First-principles data

[DFT (r2SCAN)] HfPt₆In in P4/mmm: 5d orbital population per Hf atom (occupied states) = 2.9, centre of gravity of the occupied Hf 5d states with respect to the Fermi energy = -3.82 eV, 5d orbital population per Pt atom (occupied states) = 9.0, centre of gravity of the occupied Pt 5d states with respect to the Fermi energy = -3.40 eV, 5s orbital population per In atom (occupied states) = 1.2, centre of gravity of the occupied In 5s states with respect to the Fermi energy = -6.32 eV